{"compound": "CuAu-ordered Ga2AsP", "system": "biaxially strained by -4.5% in the (001) plane, cell otherwise fixed", "method": "PBE+D3(BJ)", "hole mass (harmonic mean over directions) [m_e]": 0.173, "energy relative to the unstrained cell [meV/atom]": 53.81, "mean in-plane stress, positive in tension [GPa]": -9.623}